First-principles data

crystal  symmetry  theory  formation energy [eV/atom]
Ba2PdMoTe4  P-1  r²SCAN  -1.14
MgBeH4  Cmcm  r²SCAN  -0.17
RuWO6  R-3  r2SCAN+rVV10  -1.51
Mg3O2S  Cmcm  r2SCAN+rVV10  -2.50
ZnAlN  R3m  r²SCAN  -0.93
CsFeO2  P6322  r2SCAN+U  -1.69
Ta2WO7  C2/m  r2SCAN+rVV10  -2.75
RbNaRuO4  Pnna  r²SCAN  -1.47
Al3C2N  P2/m  r²SCAN  -0.57
YAu4P2F  Cmmm  r2SCAN+rVV10  -0.91
Ba2LuO5  P-1  r²SCAN  -2.65
Sr2Fe3PoO6  Fmm2  r²SCAN  -2.01
CoGa2O5  P-1  r2SCAN+U  -1.68
Co5SiP2  P4/nmm  r2SCAN+rVV10  -0.42
Y2ZnNiSe5  Cmc21  r2SCAN+rVV10  -1.38
Sb4As2Te3  P-6m2  r2SCAN+rVV10  0.00
Sc2Mg2N  P-3m1  r²SCAN  -0.86
Ta(CN2)N  Pmn21  r2SCAN+rVV10  -0.57
Cu4HfO4  Immm  r²SCAN  -1.49
V2SiO6  P21/c  r2SCAN+U  -2.64
Ca3Ag4Si3  Cm  r²SCAN  -0.36
Sc2TiSi  Pbcm  r²SCAN  -0.53
Zr2Te3F2  C2/m  r2SCAN+rVV10  -2.04
Bi2CoO5  P1  r2SCAN+U+rVV10  -1.25
CsHgF2  I-4m2  r²SCAN  -2.04
CuNbO4  I4/mcm  r²SCAN  -1.87
Hf6Ge  P1  r²SCAN  -0.25
FeScAl2N4  Pc  r²SCAN  -1.25
ScGaSiO5  Pnma  r²SCAN  -2.97
Mn2Sc2Se5  C2/m  r2SCAN+rVV10  -1.47
Li5Cd2In2Bi5  C2/m  r2SCAN+rVV10  -0.27
Pt2FeGa  I4/mmm  r²SCAN  -0.47